Within rev-vdW-DF2, the surface reaction H2O_ads → OH_ads + H_ads on Ir(211) with 9.1 × 10¹⁴ cm⁻² of preadsorbed O (1.09 nm² cell) (remark: this method missed its lab check on clean surfaces' barriers; the layer has a lower arrangement that the search missed; the search may have missed a lower arrangement of the layer) is found to have an activation barrier from the adsorbed reactant of 1.35 eV, an energy of the transition state relative to the gas-phase reactant of 0.35 eV and an energy of the transition state less that on the clean surface, both relative to the gas of 0.46 eV.
*AlF3 → *AlF2 + *F over Rh(100) was studied in RPBE//rev-vdW-DF2, where its activation barrier from the adsorbed reactant equals 0.95 eV and its energy of the transition state relative to the gas-phase reactant equals 0.27 eV.
H abstraction from CH3CH2OH* to give CH3CHOH* and H* on Mo(110) bearing 1.7 PhEt per nm² (1.75 nm² cell, PhEt: ethylbenzene) was studied in rev-vdW-DF2 (remark: this method missed its lab check on clean surfaces' barriers; the search may have missed a lower arrangement of the layer), where its activation barrier from the adsorbed reactant equals 0.66 eV and its reverse activation barrier from the separately adsorbed products equals 1.09 eV.
the reaction CH3CH(CH3)OH* → CH3CH(CH3)O* + H* on Ru(0001) precovered with 9.8 O per nm² (1.02 nm² cell) was studied in RPBE//rev-vdW-DF2, where its activation barrier from the adsorbed reactant equals 1.36 eV and its energy of the transition state less that on the clean surface, both relative to the gas equals 0.27 eV.
the reaction AlH(CH3)2* → AlH(CH3)* + CH3* on Al-terminated θ-CuAl2(001) precovered with 3.8 (Cp) per nm² (1.83 nm² cell) was studied in r2SCAN+rVV10//rev-vdW-DF2 (remark: the same calculation in rev-vdW-DF2 missed its lab check on clean surfaces' barriers; the surface itself rearranges; an adsorbed state may be short-lived; the barrier may be far too high, as the path may not begin at the reactant's lowest pose; the saddle has no imaginary mode on a rigid slab; the layer rearranges into a higher form than its reference, and a lower one may exist; the search may have missed a lower arrangement of the layer), where its activation barrier from the adsorbed reactant equals 1.30 eV and its reverse activation barrier from the separately adsorbed products equals 0.62 eV.